Computed values

trigonal Y2N3 in P-3m1
functional: PBEsol
remark: without LO-TO splitting
top optical phonon: 438 cm⁻¹

rhombohedral NaRhSe2 in R-3m
functional: PBEsol
remark: without LO-TO splitting
top optical phonon: 240 cm⁻¹

Ti4TaAl5 in P4/mmm
functional: EAM (force field)
remark: doubtful: it relaxed to a cell whose proportions differ from the given one's by over 8%; without LO-TO splitting
top optical phonon: 282 cm⁻¹

Ca2PbO3 in P-3m1
functional: LDA
remark: without LO-TO splitting
top optical phonon: 495 cm⁻¹